Computed values

Compound, System, Method, Remark, Result
"amorphous H12Si108 (a-Si:H, 10 at.% H)", "reaction Si-Si + HF → Si-F + H-Si of one molecule with one Si-Si bond, minimum encountered when sampling such bonds", PBE0-D3(BJ) on r2SCAN+rVV10 geometries, the same calculation in r2SCAN+rVV10 missed its lab check on reaction energies; a learned potential made the glass; some cells of the glass have a lower form, "reaction energy (from the free gas and the empty glass, negative if favourable) -2.19 eV"
amorphous MoO3 with 4.1 OH/nm² (model of the native oxide on Mo), "reaction BuPO3H2 → O2P(OH)Bu* + H* (by O-H scission; BuPO3H2 = butylphosphonic acid), cell footprint 1.46 nm²", HSE06-D3(BJ)//r2SCAN+rVV10, not checked against measurements; one patch of a glass that a learned potential made; the path is probably at a poor site, reaction energy (from the separated reactants to the adsorbed products) -1.42 eV
"hydroxylated (-111) surface of monoclinic ZrO2, with 4.5 bridging OH groups per nm²", "reaction C4H9O2* + H2O → C4H10O2 + OH* at a full inhibitor layer of butanal (bound by butanal + H* → C4H9O*; 3.0 per nm²), cell footprint 1.33 nm²", r2SCAN+rVV10, this method missed its lab check on layers' densities and losses, "reaction energy (from the separated reactants to the adsorbed products) -0.16 eV; reaction energy (from the separated reactants to the separated products) 1.40 eV; reaction energy (from the separated reactants to the separated products, with the surface annealed) 1.16 eV; desorption energy of the gaseous product 1.56 eV"
clean Cu(111), "reaction [C2H5O]* + Hf(NMe2)4 → NMe2* + [C2H5O]Hf(NMe2)3 (Hf(NMe2)4 = tetrakis(dimethylamido)hafnium) at a full inhibitor layer of ethanol (bound by EtOH → C2H5O* + ½ H2; 4.7 per nm²), less one molecule per cell,, cell footprint 1.48 nm²", optB88-vdW//r2SCAN+rVV10, not checked against measurements, reaction energy (from the separated reactants to the separated products) -0.29 eV